DFT results

With r²SCAN, we obtain for the (0001) surface of trititanium tetranitride (P$\bar{3}$m1, #164) a γ$_{surf}$ of 0.74 J/m^2.